DFT results

Au2Lu in I4/mmm, no. 139 by SCAN -> V/N 19.3 Å^3/atom